Relaxed structures from a DFT study of these cases:
- tricarbonyl(trimethylenemethane)ruthenium adsorbed on GaN(0001), with OH on three in four of the top Ga atoms and H2O on the rest
- the reaction O-H* + Ru(tmm)(CO)3 → O-Ru(CO)3(tmm·H)* (Ru(tmm)(CO)3 = tricarbonyl(trimethylenemethane)ruthenium) on GaN(0001), with OH on three in four of the top Ga atoms and H2O on the rest
- the reaction Ru(tmm)(CO)3 → Ru(tmm)(CO)2* + CO (Ru(tmm)(CO)3 = tricarbonyl(trimethylenemethane)ruthenium) on GaN(0001), with OH on three in four of the top Ga atoms and H2O on the rest

They can include metastable forms and reference structures, such as a clean host or a free molecule. Learned potentials proposed many of the starting structures, and made any amorphous part.

A slab (C7Ga48H30N48O15Ru), relaxed in r2SCAN+rVV10 with the first 57 atoms held:
149
Lattice="11.0056 0 0 -5.5028 9.5311 0 0 0 32.5" pbc="T T F"
H 1.828 0.011 6
H -0.904 1.588 6.001
H 1.827 3.166 6.001
H 7.331 3.188 6
H 4.599 4.765 6.001
H 7.33 6.343 6
H 1.828 6.365 6.001
H -0.904 7.942 6.001
H 1.828 9.52 6.001
N 7.339 0.003 7.021
N 4.586 1.588 6.954
N 10.085 1.588 7.021
N 1.836 3.18 7.021
N 7.339 3.174 7.02
N -0.917 4.766 6.954
N 4.582 4.765 7.021
N -3.667 6.357 7.02
N 1.836 6.351 7.021
N -0.921 7.942 7.021
N 4.586 7.942 6.954
N -3.667 9.528 7.02
Ga 3.708 0.068 7.604
Ga 0.917 1.588 7.64
Ga 6.341 1.589 7.604
Ga 3.708 3.109 7.604
Ga -1.795 3.245 7.604
Ga 0.839 4.766 7.604
Ga 6.42 4.765 7.64
Ga -1.795 6.286 7.604
Ga 3.708 6.422 7.604
Ga 0.917 7.942 7.64
Ga 6.342 7.943 7.604
Ga 3.708 9.463 7.604
N 3.668 0 9.56
N 9.171 0 9.56
N 0.917 1.588 9.56
N 6.42 1.588 9.56
N -1.834 3.177 9.56
N 3.668 3.177 9.56
N 0.917 4.766 9.56
N 6.42 4.766 9.56
N -1.834 6.354 9.56
N 3.668 6.354 9.56
N -4.586 7.943 9.56
N 0.917 7.943 9.56
Ga 1.834 0 10.198
Ga 7.337 0 10.198
Ga -0.917 1.588 10.198
Ga 4.586 1.588 10.198
Ga 1.834 3.177 10.198
Ga 7.337 3.177 10.198
Ga -0.917 4.766 10.198
Ga 4.586 4.766 10.198
Ga -3.668 6.354 10.198
Ga 1.834 6.354 10.198
Ga -0.917 7.943 10.198
Ga 4.586 7.943 10.198
N -0.913 1.603 12.133
N 1.836 3.173 12.143
N 7.337 3.163 12.144
N -0.917 4.774 12.142
N 4.586 4.769 12.142
N 7.34 6.341 12.133
N 1.827 6.357 12.142
N -0.913 7.941 12.146
N 4.586 7.955 12.135
N -3.667 9.525 12.13
N 4.59 1.591 12.152
N 1.824 9.527 12.15
Ga 9.169 0.021 12.77
Ga 0.919 1.576 12.777
Ga 6.418 1.582 12.824
Ga -1.832 3.191 12.795
Ga 3.671 3.177 12.784
Ga 0.913 4.764 12.788
Ga 6.428 4.753 12.781
Ga -1.837 6.357 12.806
Ga 3.663 6.369 12.761
Ga -4.578 7.931 12.768
Ga 0.913 7.939 12.819
Ga -1.835 9.529 12.79
N 3.658 0.001 14.722
N 9.181 0.04 14.703
N 0.93 1.567 14.708
N -1.831 3.204 14.732
N 6.419 4.735 14.712
N 0.921 4.753 14.735
N -1.852 6.357 14.75
N 3.673 6.39 14.704
N 6.426 7.918 14.701
N 6.412 1.568 14.797
N 3.671 3.195 14.753
N 0.914 7.924 14.775
Ga 1.825 3.162 15.302
Ga 4.596 4.793 15.274
Ga 4.599 7.981 15.264
Ga -0.901 1.623 15.361
Ga 4.562 1.578 15.398
Ga 7.351 3.164 15.401
Ga -0.918 4.78 15.413
Ga 1.847 6.336 15.388
Ga 7.32 6.336 15.386
Ga -0.941 7.947 15.4
Ga -3.67 9.508 15.369
Ga 1.86 9.507 15.405
O 4.242 1.643 17.222
O -0.603 1.815 17.164
O 1.888 2.854 17.224
O 7.59 3.303 17.218
O -0.695 5.12 17.202
O 4.577 5.081 17.184
O 2.192 6.114 17.187
O 6.97 6.203 17.204
O -1.065 8.2 17.21
O 4.68 8.232 17.185
O -3.945 9.366 17.193
O 2.284 9.4 17.195
H 2.709 2.288 17.406
H 3.699 5.545 17.399
H 5.394 5.644 17.382
H 5.544 8.736 17.381
H 3.86 8.761 17.42
H 1.052 2.361 17.461
H 7.405 5.385 17.503
H 4.297 0.738 17.573
H 9.597 2.1 17.615
H 1.438 5.679 17.612
H -3.282 8.759 17.556
H 6.923 2.834 17.735
H -0.964 7.354 17.669
H 1.611 8.951 17.72
H -1.056 4.438 17.778
H 4.813 3.2 19.285
H 6.068 4.536 19.416
O -1.532 3.217 19.797
O 0.728 9.281 19.757
C 5.527 3.733 19.902
C 6.504 0.751 20.243
C 8.498 2.879 20.294
Ru 6.852 2.403 21.138
C 5.333 3.815 21.315
H 4.024 2.087 21.369
H 6.959 5.225 21.577
C 4.765 2.651 21.921
C 6.414 4.41 22.037
C 7.624 1.619 22.704
H 4.694 2.606 23.001
H 6.384 4.406 23.12
O 8.07 1.175 23.659

A slab (C7Ga48H30N48O15Ru), relaxed in r2SCAN+rVV10 with the first 57 atoms held:
149
Lattice="11.0056 0 0 -5.5028 9.5311 0 0 0 32.5" pbc="T T F"
H 1.828 0.011 6
H -0.904 1.588 6.001
H 1.827 3.166 6.001
H 7.331 3.188 6
H 4.599 4.765 6.001
H 7.33 6.343 6
H 1.828 6.365 6.001
H -0.904 7.942 6.001
H 1.828 9.52 6.001
N 7.339 0.003 7.021
N 4.586 1.588 6.954
N 10.085 1.588 7.021
N 1.836 3.18 7.021
N 7.339 3.174 7.02
N -0.917 4.766 6.954
N 4.582 4.765 7.021
N -3.667 6.357 7.02
N 1.836 6.351 7.021
N -0.921 7.942 7.021
N 4.586 7.942 6.954
N -3.667 9.528 7.02
Ga 3.708 0.068 7.604
Ga 0.917 1.588 7.64
Ga 6.341 1.589 7.604
Ga 3.708 3.109 7.604
Ga -1.795 3.245 7.604
Ga 0.839 4.766 7.604
Ga 6.42 4.765 7.64
Ga -1.795 6.286 7.604
Ga 3.708 6.422 7.604
Ga 0.917 7.942 7.64
Ga 6.342 7.943 7.604
Ga 3.708 9.463 7.604
N 3.668 0 9.56
N 9.171 0 9.56
N 0.917 1.588 9.56
N 6.42 1.588 9.56
N -1.834 3.177 9.56
N 3.668 3.177 9.56
N 0.917 4.766 9.56
N 6.42 4.766 9.56
N -1.834 6.354 9.56
N 3.668 6.354 9.56
N -4.586 7.943 9.56
N 0.917 7.943 9.56
Ga 1.834 0 10.198
Ga 7.337 0 10.198
Ga -0.917 1.588 10.198
Ga 4.586 1.588 10.198
Ga 1.834 3.177 10.198
Ga 7.337 3.177 10.198
Ga -0.917 4.766 10.198
Ga 4.586 4.766 10.198
Ga -3.668 6.354 10.198
Ga 1.834 6.354 10.198
Ga -0.917 7.943 10.198
Ga 4.586 7.943 10.198
N -0.913 1.602 12.133
N 1.836 3.172 12.143
N 7.336 3.163 12.145
N -0.916 4.774 12.141
N 4.586 4.769 12.142
N 7.339 6.341 12.133
N 1.828 6.356 12.141
N -0.912 7.942 12.143
N 4.584 7.956 12.136
N -3.667 9.525 12.13
N 4.589 1.591 12.154
N 1.824 9.528 12.151
Ga 9.167 0.022 12.773
Ga 0.918 1.575 12.778
Ga 6.418 1.582 12.828
Ga -1.831 3.192 12.794
Ga 3.671 3.178 12.785
Ga 0.914 4.764 12.786
Ga 6.428 4.753 12.783
Ga -1.836 6.358 12.802
Ga 3.664 6.368 12.764
Ga -4.58 7.931 12.767
Ga 0.914 7.938 12.816
Ga -1.836 9.527 12.789
N 9.178 0.042 14.71
N 0.93 1.566 14.71
N -1.83 3.206 14.729
N 6.42 4.736 14.716
N 0.922 4.753 14.731
N -1.85 6.36 14.743
N 3.676 6.388 14.708
N 6.423 7.918 14.699
N -1.846 9.527 14.72
N 6.411 1.57 14.805
N 3.67 3.198 14.753
N 0.918 7.921 14.767
Ga 1.823 3.163 15.302
Ga 4.598 4.794 15.281
Ga 4.597 7.98 15.265
Ga -0.902 1.626 15.362
Ga 4.555 1.577 15.391
Ga 7.355 3.167 15.405
Ga -0.917 4.785 15.406
Ga 1.848 6.334 15.388
Ga 7.323 6.338 15.38
Ga -0.935 7.946 15.397
Ga -3.672 9.506 15.372
Ga 1.855 9.504 15.408
O 4.18 1.623 17.203
O -0.64 1.833 17.17
O 1.866 2.861 17.225
O 7.644 3.3 17.215
O 4.605 5.06 17.199
O -0.698 5.165 17.187
O 2.196 6.108 17.186
O 6.991 6.247 17.199
O -1.005 8.178 17.214
O 4.663 8.225 17.186
O 2.224 9.336 17.21
O -3.974 9.37 17.193
H 2.684 2.285 17.403
H 3.734 5.52 17.429
H 5.413 5.627 17.41
H 3.834 8.733 17.427
H 5.517 8.743 17.384
H 1.027 2.375 17.461
H 7.471 5.474 17.538
H 4.232 0.717 17.551
H 9.555 2.166 17.581
H 1.434 5.68 17.604
H -0.967 7.309 17.64
H -3.357 8.724 17.567
H 1.562 8.779 17.642
H 6.94 2.94 17.767
H -0.971 4.461 17.784
H 6.979 1.131 19.19
H 5.323 1.926 19.28
O -1.268 3.583 19.747
C 6.228 1.628 19.796
O 5.531 5.613 20.034
C 8.723 3.473 20.271
C 6.126 4.723 20.438
C 6.165 1.334 21.193
Ru 7.059 3.214 21.16
H 8.205 0.6 21.259
H 4.326 2.447 21.473
C 7.428 1.103 21.822
C 5.252 2.139 21.942
C 7.555 4.057 22.803
H 7.464 0.982 22.897
H 5.233 2.043 23.021
O 7.841 4.527 23.806

A slab (C7Ga48H30N48O15Ru), relaxed in r2SCAN+rVV10 with the first 57 atoms held:
149
Lattice="11.0056 0 0 -5.5028 9.5311 0 0 0 32.5" pbc="T T F"
H 1.828 0.011 6
H -0.904 1.588 6.001
H 1.827 3.166 6.001
H 7.331 3.188 6
H 4.599 4.765 6.001
H 7.33 6.343 6
H 1.828 6.365 6.001
H -0.904 7.942 6.001
H 1.828 9.52 6.001
N 7.339 0.003 7.021
N 4.586 1.588 6.954
N 10.085 1.588 7.021
N 1.836 3.18 7.021
N 7.339 3.174 7.02
N -0.917 4.766 6.954
N 4.582 4.765 7.021
N -3.667 6.357 7.02
N 1.836 6.351 7.021
N -0.921 7.942 7.021
N 4.586 7.942 6.954
N -3.667 9.528 7.02
Ga 3.708 0.068 7.604
Ga 0.917 1.588 7.64
Ga 6.341 1.589 7.604
Ga 3.708 3.109 7.604
Ga -1.795 3.245 7.604
Ga 0.839 4.766 7.604
Ga 6.42 4.765 7.64
Ga -1.795 6.286 7.604
Ga 3.708 6.422 7.604
Ga 0.917 7.942 7.64
Ga 6.342 7.943 7.604
Ga 3.708 9.463 7.604
N 3.668 0 9.56
N 9.171 0 9.56
N 0.917 1.588 9.56
N 6.42 1.588 9.56
N -1.834 3.177 9.56
N 3.668 3.177 9.56
N 0.917 4.766 9.56
N 6.42 4.766 9.56
N -1.834 6.354 9.56
N 3.668 6.354 9.56
N -4.586 7.943 9.56
N 0.917 7.943 9.56
Ga 1.834 0 10.198
Ga 7.337 0 10.198
Ga -0.917 1.588 10.198
Ga 4.586 1.588 10.198
Ga 1.834 3.177 10.198
Ga 7.337 3.177 10.198
Ga -0.917 4.766 10.198
Ga 4.586 4.766 10.198
Ga -3.668 6.354 10.198
Ga 1.834 6.354 10.198
Ga -0.917 7.943 10.198
Ga 4.586 7.943 10.198
N -0.913 1.602 12.132
N 1.837 3.174 12.145
N 7.333 3.163 12.141
N -0.915 4.776 12.141
N 4.588 4.77 12.143
N 7.339 6.342 12.134
N 1.828 6.354 12.143
N -0.911 7.944 12.145
N 4.584 7.955 12.137
N -3.667 9.525 12.131
N 1.826 9.525 12.148
N 4.587 1.59 12.152
Ga 9.168 0.022 12.773
Ga 0.918 1.576 12.778
Ga 6.417 1.578 12.818
Ga -1.834 3.192 12.785
Ga 3.674 3.179 12.784
Ga 0.913 4.764 12.793
Ga 6.429 4.753 12.785
Ga -1.835 6.36 12.799
Ga 3.664 6.367 12.767
Ga -4.58 7.932 12.769
Ga 0.916 7.936 12.818
Ga -1.837 9.528 12.793
N 9.18 0.044 14.71
N 0.93 1.568 14.71
N -1.836 3.206 14.713
N 0.918 4.75 14.747
N 6.426 4.735 14.721
N -1.847 6.366 14.74
N 3.675 6.385 14.712
N 6.421 7.919 14.702
N -1.849 9.529 14.73
N 6.409 1.561 14.783
N 3.677 3.199 14.752
N 0.92 7.919 14.769
Ga 1.831 3.159 15.301
Ga 4.604 4.794 15.288
Ga 4.595 7.98 15.266
Ga -0.903 1.635 15.356
Ga 4.565 1.577 15.386
Ga 7.354 3.155 15.397
Ga -0.932 4.782 15.4
Ga 1.847 6.332 15.401
Ga 7.33 6.338 15.377
Ga -0.931 7.947 15.399
Ga -3.678 9.508 15.375
Ga 1.856 9.507 15.405
O 4.25 1.652 17.212
O -0.658 1.909 17.156
O 1.952 2.85 17.216
O 7.599 3.147 17.209
O -0.865 5.125 17.202
O 4.653 5.07 17.203
O 2.23 6.117 17.192
O 6.989 6.298 17.195
O -0.988 8.164 17.219
O 4.635 8.236 17.188
O 2.223 9.336 17.208
O -3.991 9.405 17.2
H 2.805 2.304 17.384
H 3.797 5.543 17.442
H 5.483 5.621 17.399
H 3.788 8.733 17.415
H 5.475 8.768 17.387
H 1.15 2.343 17.49
H 4.292 0.754 17.579
H 9.495 2.158 17.55
H 7.564 5.647 17.623
H -0.969 7.296 17.646
H -3.409 8.727 17.575
H 1.556 8.793 17.648
H 6.839 2.79 17.683
H -0.926 4.309 17.711
H 1.509 5.686 17.672
H 10.351 0.949 19.51
H 8.52 1.069 19.472
O 0.964 4.362 19.771
O 7.329 4.707 19.835
C 9.437 1.187 20.039
C 0.054 3.901 20.293
C 8.186 4.114 20.309
Ru -1.442 3.123 21.194
C 9.405 1.061 21.46
H 0.56 1.134 21.636
H 7.277 1.458 21.58
C -0.375 1.384 22.123
C 8.225 1.564 22.092
C -1.363 4.257 22.729
H -0.357 1.411 23.205
H 8.184 1.595 23.173
O -1.314 4.903 23.671

A slab (C7Ga48H30N48O15Ru), relaxed in r2SCAN+rVV10 with the first 57 atoms held:
149
Lattice="11.0056 0 0 -5.5028 9.5311 0 0 0 32.5" pbc="T T F"
H 1.828 0.011 6
H -0.904 1.588 6.001
H 1.827 3.166 6.001
H 7.331 3.188 6
H 4.599 4.765 6.001
H 7.33 6.343 6
H 1.828 6.365 6.001
H -0.904 7.942 6.001
H 1.828 9.52 6.001
N 7.339 0.003 7.021
N 4.586 1.588 6.954
N 10.085 1.588 7.021
N 1.836 3.18 7.021
N 7.339 3.174 7.02
N -0.917 4.766 6.954
N 4.582 4.765 7.021
N -3.667 6.357 7.02
N 1.836 6.351 7.021
N -0.921 7.942 7.021
N 4.586 7.942 6.954
N -3.667 9.528 7.02
Ga 3.708 0.068 7.604
Ga 0.917 1.588 7.64
Ga 6.341 1.589 7.604
Ga 3.708 3.109 7.604
Ga -1.795 3.245 7.604
Ga 0.839 4.766 7.604
Ga 6.42 4.765 7.64
Ga -1.795 6.286 7.604
Ga 3.708 6.422 7.604
Ga 0.917 7.942 7.64
Ga 6.342 7.943 7.604
Ga 3.708 9.463 7.604
N 3.668 0 9.56
N 9.171 0 9.56
N 0.917 1.588 9.56
N 6.42 1.588 9.56
N -1.834 3.177 9.56
N 3.668 3.177 9.56
N 0.917 4.766 9.56
N 6.42 4.766 9.56
N -1.834 6.354 9.56
N 3.668 6.354 9.56
N -4.586 7.943 9.56
N 0.917 7.943 9.56
Ga 1.834 0 10.198
Ga 7.337 0 10.198
Ga -0.917 1.588 10.198
Ga 4.586 1.588 10.198
Ga 1.834 3.177 10.198
Ga 7.337 3.177 10.198
Ga -0.917 4.766 10.198
Ga 4.586 4.766 10.198
Ga -3.668 6.354 10.198
Ga 1.834 6.354 10.198
Ga -0.917 7.943 10.198
Ga 4.586 7.943 10.198
N -0.913 1.603 12.133
N 1.836 3.171 12.144
N 7.335 3.164 12.143
N -0.916 4.775 12.142
N 4.586 4.769 12.142
N 7.34 6.341 12.134
N 1.828 6.354 12.14
N -0.913 7.942 12.145
N 4.586 7.955 12.136
N -3.668 9.526 12.133
N 1.825 9.527 12.146
N 4.588 1.59 12.153
Ga 9.168 0.022 12.77
Ga 0.917 1.576 12.783
Ga 6.418 1.581 12.82
Ga -1.834 3.192 12.792
Ga 3.671 3.178 12.785
Ga 0.913 4.762 12.79
Ga 6.428 4.753 12.783
Ga -1.835 6.358 12.804
Ga 3.664 6.368 12.764
Ga -4.579 7.931 12.77
Ga 0.916 7.937 12.811
Ga -1.837 9.528 12.792
N 9.179 0.043 14.703
N 0.927 1.566 14.718
N -1.836 3.207 14.726
N 0.921 4.749 14.738
N 6.42 4.737 14.715
N -1.848 6.362 14.749
N 3.675 6.387 14.708
N 6.424 7.917 14.704
N -1.847 9.529 14.728
N 6.411 1.566 14.789
N 3.672 3.197 14.753
N 0.922 7.921 14.759
Ga 1.826 3.159 15.307
Ga 4.598 4.794 15.284
Ga 4.596 7.982 15.262
Ga -0.907 1.628 15.366
Ga 4.564 1.578 15.39
Ga 7.35 3.163 15.401
Ga -0.921 4.781 15.406
Ga 1.847 6.335 15.388
Ga 7.323 6.335 15.385
Ga -0.927 7.948 15.391
Ga -3.673 9.505 15.377
Ga 1.857 9.505 15.399
O 4.251 1.651 17.214
O -0.669 1.855 17.171
O 1.931 2.858 17.228
O 7.552 3.256 17.222
O -0.761 5.11 17.206
O 4.593 5.056 17.199
O 2.194 6.116 17.186
O 6.999 6.23 17.207
O -0.944 8.176 17.209
O 4.643 8.249 17.177
O -3.977 9.379 17.199
O 2.238 9.367 17.199
H 2.778 2.316 17.406
H 3.727 5.521 17.435
H 5.4 5.614 17.422
H 3.8 8.749 17.408
H 5.486 8.777 17.378
H 1.134 2.354 17.523
H 7.449 5.428 17.525
H 4.3 0.75 17.571
H 9.488 2.064 17.589
H 1.439 5.696 17.622
H -0.919 7.311 17.643
H -3.401 8.704 17.588
H 6.838 2.81 17.692
H -0.92 4.315 17.727
H 1.561 8.862 17.666
H -2.556 6.846 19.458
H -1.89 8.555 19.534
O 4.762 6.619 19.772
O 0.923 1.573 19.872
C -2.395 7.744 20.044
C 1.027 0.538 20.347
C 5.51 7.321 20.281
Ru -4.202 8.381 21.21
H -3.252 5.711 21.545
C -2.273 7.644 21.464
H 3.77 0.202 21.687
C -3.088 6.64 22.075
C -2.237 8.896 22.154
C 5.717 8.741 22.741
H -3.129 6.587 23.155
H -2.258 8.897 23.237
O 5.107 8.941 23.688

A slab (C7Ga48H30N48O15Ru), relaxed in r2SCAN+rVV10 with the first 57 atoms held:
149
Lattice="11.0056 0 0 -5.5028 9.5311 0 0 0 32.5" pbc="T T F"
H 1.828 0.011 6
H -0.904 1.588 6.001
H 1.827 3.166 6.001
H 7.331 3.188 6
H 4.599 4.765 6.001
H 7.33 6.343 6
H 1.828 6.365 6.001
H -0.904 7.942 6.001
H 1.828 9.52 6.001
N 7.339 0.003 7.021
N 4.586 1.588 6.954
N 10.085 1.588 7.021
N 1.836 3.18 7.021
N 7.339 3.174 7.02
N -0.917 4.766 6.954
N 4.582 4.765 7.021
N -3.667 6.357 7.02
N 1.836 6.351 7.021
N -0.921 7.942 7.021
N 4.586 7.942 6.954
N -3.667 9.528 7.02
Ga 3.708 0.068 7.604
Ga 0.917 1.588 7.64
Ga 6.341 1.589 7.604
Ga 3.708 3.109 7.604
Ga -1.795 3.245 7.604
Ga 0.839 4.766 7.604
Ga 6.42 4.765 7.64
Ga -1.795 6.286 7.604
Ga 3.708 6.422 7.604
Ga 0.917 7.942 7.64
Ga 6.342 7.943 7.604
Ga 3.708 9.463 7.604
N 3.668 0 9.56
N 9.171 0 9.56
N 0.917 1.588 9.56
N 6.42 1.588 9.56
N -1.834 3.177 9.56
N 3.668 3.177 9.56
N 0.917 4.766 9.56
N 6.42 4.766 9.56
N -1.834 6.354 9.56
N 3.668 6.354 9.56
N -4.586 7.943 9.56
N 0.917 7.943 9.56
Ga 1.834 0 10.198
Ga 7.337 0 10.198
Ga -0.917 1.588 10.198
Ga 4.586 1.588 10.198
Ga 1.834 3.177 10.198
Ga 7.337 3.177 10.198
Ga -0.917 4.766 10.198
Ga 4.586 4.766 10.198
Ga -3.668 6.354 10.198
Ga 1.834 6.354 10.198
Ga -0.917 7.943 10.198
Ga 4.586 7.943 10.198
N -0.916 1.604 12.136
N 1.839 3.17 12.138
N -0.916 4.767 12.141
N 4.583 4.769 12.138
N -3.662 6.343 12.134
N 1.828 6.358 12.14
N -0.912 7.941 12.139
N 4.582 7.951 12.14
N -3.668 9.529 12.129
N 7.328 0 12.156
N 4.595 1.587 12.155
N 7.331 3.167 12.157
Ga 9.17 0.021 12.773
Ga 0.918 1.58 12.78
Ga 6.418 1.58 12.834
Ga -1.833 3.19 12.8
Ga 3.673 3.176 12.785
Ga 0.917 4.761 12.781
Ga 6.415 4.765 12.78
Ga -1.826 6.354 12.797
Ga 3.66 6.361 12.773
Ga -4.578 7.935 12.759
Ga 0.912 7.938 12.813
Ga -1.837 9.526 12.786
N 9.182 0.036 14.712
N 0.922 1.574 14.711
N 3.679 3.19 14.738
N 0.925 4.748 14.717
N 6.407 4.766 14.72
N -1.831 6.351 14.736
N 3.667 6.373 14.72
N 6.427 7.927 14.692
N -1.848 9.522 14.714
N 6.419 1.572 14.839
N -1.842 3.198 14.753
N 0.911 7.927 14.762
Ga 4.598 7.963 15.249
Ga 1.835 3.166 15.302
Ga 4.589 4.786 15.34
Ga -0.905 1.612 15.378
Ga 4.543 1.573 15.396
Ga 7.333 3.196 15.351
Ga -0.905 4.78 15.42
Ga 1.831 6.334 15.388
Ga -3.663 6.361 15.353
Ga -0.938 7.944 15.402
Ga -3.669 9.516 15.372
Ga 1.864 9.486 15.412
O 4.139 1.598 17.196
O -0.652 1.935 17.175
O 1.88 2.882 17.212
O 7.265 3.608 17.221
O 4.306 4.928 17.208
O -0.631 5.044 17.203
O 2.079 6.145 17.2
O 7.362 6.085 17.173
O -1.024 8.212 17.211
O 4.679 8.16 17.155
O 2.311 9.275 17.196
O -3.999 9.355 17.18
H 2.711 2.332 17.415
H 7.235 4.641 17.426
H 3.411 5.406 17.398
H 3.815 8.596 17.43
H 5.517 8.673 17.41
H 1.062 2.38 17.47
H 4.212 0.699 17.559
H 1.313 5.686 17.589
H -3.277 8.91 17.646
H -0.854 4.266 17.729
H 6.792 6.616 17.741
H -1.031 7.369 17.687
H 1.637 8.803 17.703
H 9.857 1.402 17.803
H 6.051 2.185 18.114
H 4.847 4.809 18.075
H 7.801 1.908 18.212
C 7.013 2.659 18.306
H -2.565 4.869 19.404
O 6.109 7.654 19.534
C 7.029 3.243 19.671
C 5.87 6.551 19.83
O 2.683 4.465 19.926
C 7.868 4.297 20.128
C 3.823 4.573 20.097
H 5.483 1.879 20.334
Ru 5.683 4.777 20.389
C 6.203 2.624 20.659
H 8.314 4.228 21.113
H 6.604 2.468 21.652
C 5.751 5.051 22.298
O 5.722 5.255 23.425

A slab (C7Ga48H30N48O15Ru), relaxed in r2SCAN+rVV10 with the first 57 atoms held:
149
Lattice="11.0056 0 0 -5.5028 9.5311 0 0 0 32.5" pbc="T T F"
H 1.828 0.011 6
H -0.904 1.588 6.001
H 1.827 3.166 6.001
H 7.331 3.188 6
H 4.599 4.765 6.001
H 7.33 6.343 6
H 1.828 6.365 6.001
H -0.904 7.942 6.001
H 1.828 9.52 6.001
N 7.339 0.003 7.021
N 4.586 1.588 6.954
N 10.085 1.588 7.021
N 1.836 3.18 7.021
N 7.339 3.174 7.02
N -0.917 4.766 6.954
N 4.582 4.765 7.021
N -3.667 6.357 7.02
N 1.836 6.351 7.021
N -0.921 7.942 7.021
N 4.586 7.942 6.954
N -3.667 9.528 7.02
Ga 3.708 0.068 7.604
Ga 0.917 1.588 7.64
Ga 6.341 1.589 7.604
Ga 3.708 3.109 7.604
Ga -1.795 3.245 7.604
Ga 0.839 4.766 7.604
Ga 6.42 4.765 7.64
Ga -1.795 6.286 7.604
Ga 3.708 6.422 7.604
Ga 0.917 7.942 7.64
Ga 6.342 7.943 7.604
Ga 3.708 9.463 7.604
N 3.668 0 9.56
N 9.171 0 9.56
N 0.917 1.588 9.56
N 6.42 1.588 9.56
N -1.834 3.177 9.56
N 3.668 3.177 9.56
N 0.917 4.766 9.56
N 6.42 4.766 9.56
N -1.834 6.354 9.56
N 3.668 6.354 9.56
N -4.586 7.943 9.56
N 0.917 7.943 9.56
Ga 1.834 0 10.198
Ga 7.337 0 10.198
Ga -0.917 1.588 10.198
Ga 4.586 1.588 10.198
Ga 1.834 3.177 10.198
Ga 7.337 3.177 10.198
Ga -0.917 4.766 10.198
Ga 4.586 4.766 10.198
Ga -3.668 6.354 10.198
Ga 1.834 6.354 10.198
Ga -0.917 7.943 10.198
Ga 4.586 7.943 10.198
N -0.913 1.601 12.132
N 1.836 3.173 12.143
N 7.337 3.163 12.145
N -0.917 4.775 12.141
N 4.587 4.769 12.141
N 7.338 6.34 12.133
N 1.828 6.357 12.142
N -0.912 7.941 12.144
N 4.583 7.955 12.135
N -3.667 9.525 12.13
N 4.59 1.591 12.154
N 1.823 9.528 12.151
Ga 9.167 0.022 12.773
Ga 0.918 1.575 12.777
Ga 6.419 1.583 12.828
Ga -1.83 3.19 12.792
Ga 3.671 3.178 12.784
Ga 0.913 4.765 12.788
Ga 6.427 4.752 12.784
Ga -1.837 6.358 12.803
Ga 3.664 6.368 12.764
Ga 0.914 7.939 12.819
Ga 6.425 7.931 12.765
Ga -1.835 9.527 12.79
N 9.178 0.042 14.708
N 0.931 1.566 14.708
N -1.826 3.202 14.726
N 6.42 4.734 14.719
N 0.921 4.755 14.734
N -1.854 6.361 14.745
N 3.674 6.386 14.708
N 6.42 7.917 14.697
N -1.845 9.527 14.723
N 6.413 1.573 14.805
N 3.671 3.199 14.75
N 0.916 7.923 14.772
Ga 1.824 3.163 15.3
Ga 4.597 4.792 15.285
Ga 4.595 7.979 15.265
Ga -0.898 1.624 15.366
Ga 4.558 1.579 15.39
Ga 7.362 3.168 15.406
Ga -0.919 4.782 15.404
Ga 1.847 6.335 15.391
Ga 7.318 6.338 15.381
Ga -0.937 7.946 15.403
Ga -3.673 9.506 15.365
Ga 1.856 9.508 15.408
O 4.196 1.637 17.201
O -0.628 1.81 17.177
O 1.886 2.854 17.216
O 7.685 3.33 17.209
O -0.698 5.114 17.194
O 4.58 5.069 17.204
O 2.204 6.111 17.187
O 6.97 6.246 17.2
O -1.011 8.173 17.224
O 4.643 8.226 17.186
O -3.98 9.354 17.184
O 2.243 9.37 17.206
H 2.709 2.281 17.4
H 3.696 5.538 17.405
H 5.386 5.641 17.404
H 3.81 8.743 17.415
H 5.496 8.746 17.379
H 1.044 2.377 17.458
H 7.415 5.448 17.531
H -3.38 8.686 17.549
H 4.259 0.737 17.559
H 9.562 2.138 17.584
H 1.469 5.669 17.638
H -0.953 7.301 17.643
H -1.204 4.507 17.744
H 1.565 8.875 17.682
H 6.995 2.976 17.781
H 3.256 0.214 19.557
H 1.53 0.83 19.611
O 5.795 3.022 19.567
O 1.346 4.619 19.776
C 2.484 0.731 20.114
C 4.8 2.883 20.117
C 2.069 3.869 20.251
Ru 3.203 2.605 21.131
C 2.526 0.678 21.54
H 4.634 0.173 21.578
H 0.593 1.632 21.762
C 3.84 0.689 22.105
C 1.572 1.507 22.208
C 3.689 3.759 22.573
H 3.948 0.76 23.179
H 1.621 1.6 23.286
O 3.971 4.414 23.468
